Computed values

InP, P_i center, charge +2, spin 1/2, about C3v symmetry, nucleus: P with 1 P at 2.34 Å and 4 In at 2.63 to 2.75 Å, 2.34 Å from the atom with the most spin, mean of 3 alike; r2SCAN on HSE06 geometries (remark: this charge is never the stable one; the isotropic part lacks core polarization); ³¹P Fermi contact hyperfine constant 79.0 MHz; b(³¹P) (A∥ = a + 2b) 24.2 MHz
GaP, P_i center, charge 0, spin 1/2, about Cs symmetry, nucleus: P with 1 P at 2.10 Å and 3 Ga at 2.31 to 2.41 Å, 2.1 Å from the atom with the most spin; HSE06 hybrid DFT (remark: the isotropic part lacks core polarization); ³¹P Fermi contact hyperfine constant 6.06 MHz; b(³¹P) (A∥ = a + 2b) 53.2 MHz